First-principles data

crystal  space group  system  theory  remark  result
LiK2Sb3O9  Pn-3  -  r²SCAN  -  enthalpy of formation -1.76 eV per atom
MoCaO3  Pbcm  bands: r2scan, kelvin: 600  r2SCAN+DMFT on the frontier bands at 600 K, paramagnetic  -  paramagnetic-state persistent on-site moment (one Cartesian component) from dynamical mean-field theory on the frontier bands 1 Bohr magnetons
RhLiS2  P-3m1  -  r2SCANh  -  average volume per atom 15.7 Å3/atom
RuInSr3O6  R-3c  -  r²SCAN  -  average volume per atom 14.1 Å3/atom
Ta5C3  C2/m  -  r²SCAN  -  enthalpy of formation -0.64 eV per atom
Ni4YPSe4  P3m1  -  r2SCAN+rVV10  -  ρ 6.15 g/cm^3; ΔE vs. competing phases 168 meV atom⁻¹; atomisation energy per atom 4.54 eV per atom; total density of states (TDOS) at EF 0.29 per eV per atom
ZnCdMgO3  P2_1  -  r²SCAN  -  ρ 5.29 g/cm^3; ΔE vs. competing phases 59 meV atom⁻¹; atomisation energy per atom 4.03 eV per atom
Ti5NdSb  R3m  without spin polarization  r²SCAN  4f levels left out  calculated bandgap energy 0.00 eV